Simulation summary

Within r2SCAN+D3(BJ), ScBr₂Cl (P1, triclinic) is found to have a volume of 29 Å^3/atom.